| formula | symmetry | system | functional | remark | result |
|---|---|---|---|---|---|
| H₄Hf₄I₄SeTe₃ | #160 | - | r²SCAN+D3(BJ) | - | effective mass of electrons 0.57 mₑ |
| RhAuCu4 | F-43m | neutral Rh vacancy, 24-atom cell | r²SCAN | - | mean radial displacement of the defect's first coordination shell (positive outward) -0.008 angstrom; largest atomic shift in the host crystal 0.105 angstrom |
| Co2Ge | - | (100) film, about 7 Å thick, with Pt for the outermost Co | HISS | - | total magnetic moment per atom 0.94 Bohr magnetons per atom |
| GaGe₄Ni₂Sc₄ | #12 | (110) surface, 7.6 Å film | HSE06 | doubtful: it includes the strain energy of another functional's geometry | surface energy 1.81 J/m² |
| AsBi₂SbSc₄ | #10 | point defect P_Bi (site 1 of 2), 1 in 8 | SevenNet-l3i5 (machine-learned potential) | - | ΔE_sub -0.66 eV |
| KLiS | P63/mmc | - | PBEsol | - | V/N 22.2 Å³ per atom |
| NiAl5 | P4/mmm | - | HISS | - | average DOS within approximately ±0.2 eV of the Fermi level 0.281 states/eV per atom |
| sulvanite-type Cu₃Se₄V | - | point defect Ni_Cu, 1 in 12 | LDA | doubtful: it includes the strain energy of another functional's geometry | ΔE_sub 0.43 eV |